formula; space group; system; method; remark; Hill-averaged shear modulus GH [GPa]; stiffness matrix element C11 [GPa]; stiffness matrix element C12 [GPa]; polycrystalline Poisson's ratio ν (Hill average); longitudinal sound speed in the polycrystalline material [km/s]; transverse wave speed cT in a polycrystalline solid [km/s]
Ba2NiAg3Si2; P3m1; on the lattice of Ba2NiCu3Si2; DFT (PBEsol); doubtful; 32.51; 173.6; 77.87; 0.355; 4.445; 2.109